According to r2SCAN+rVV10, Ba₂SnTe₅ (Pnma) has a shear modulus of 19 GPa and a Young's modulus of 46 GPa. At the DFT (r2SCAN) level, NiRh₂S₄ (Fd-3m) shows a shear modulus of 45 GPa and a Young's modulus of 117 GPa. According to DFT (r2SCAN), Ga₃AlN₄ (Cm) has a shear modulus of 118 GPa and a Young's modulus of 296 GPa. According to DFT (r2SCAN), Ba2Ag12In7 (P-6) has a shear modulus of 16 GPa and a Young's modulus of 43 GPa. At the DFT (r2SCAN) level, Y₂O₃ (R-3c) shows a shear modulus of 67 GPa and a Young's modulus of 174 GPa. As measured, Y2O3 (Ia-3) has a shear modulus of 65 GPa and a Young's modulus of 180 GPa (ceramic, 298 K). At the DFT (r2SCAN) level, Li₃HoP₂ (P-3m1) shows a shear modulus of 58 GPa and a Young's modulus of 135 GPa. According to r2SCAN+rVV10, Ca₂ZnP₂ (Cmc2₁) has a shear modulus of 39 GPa and a Young's modulus of 96 GPa. At the DFT (r2SCAN) level, TlCuSe2 (I-42d) shows a shear modulus of 20 GPa and a Young's modulus of 53 GPa. According to DFT (PBEsol), Hf₂AlC MAX phase (P6₃/mmc) has a shear modulus of 111 GPa and a Young's modulus of 264 GPa. According to r2SCAN+U, Rb₁₆MnFe₁₅F₄₈ (Fmmm) has a shear modulus of 32 GPa and a Young's modulus of 84 GPa. At the DFT (r2SCAN) level, Ti₅Pt (Cmmm) shows a shear modulus of 46 GPa and a Young's modulus of 124 GPa. At the DFT (r2SCAN) level, Al₂GeS (I-42d) shows a shear modulus of 38 GPa and a Young's modulus of 97 GPa. According to DFT (r2SCAN), In₁₂V₃TcO₂₈ (Imm2) has a shear modulus of 63 GPa and a Young's modulus of 168 GPa. At the DFT (r2SCAN) level, LaNi₄O(AsO₃)(AsO₄)₂ (P1) shows a shear modulus of 42 GPa and a Young's modulus of 108 GPa. At the r2SCAN+rVV10 level, BaAs2S4 (P21/c) shows a shear modulus of 16 GPa and a Young's modulus of 40 GPa. According to r2SCAN+rVV10, KLiSe (P4/nmm) has a shear modulus of 17 GPa and a Young's modulus of 42 GPa.